Si3C (P-3m1), V_Si^× (next to 4 Si), 32-atom host supercell, Si-rich regime by LAK (remark: doubtful: it includes the strain energy of another functional's geometry) => ΔE_f 0.89 eV
Au3Zn13 (Amm2), neutral Zn vacancy (site 3 of 7), 32-atom cell, Au-rich by HSE06 (remark: doubtful: it includes the strain energy of another functional's geometry) => ΔE_f -0.01 eV
Ta2Mo2S7Te (P3m1), neutral Mo vacancy (site 2 of 2), 36-atom cell, from the pure elements by r2SCAN+rVV10 (remark: doubtful: it includes the strain energy of another functional's geometry) => ΔE_f 6.26 eV
In8Ag4Sr (C2/m), Ag_In^× (10-fold site), 26-atom supercell, referenced to the pure elements by MS0 (remark: doubtful: it includes the strain energy of another functional's geometry) => ΔE_f -0.27 eV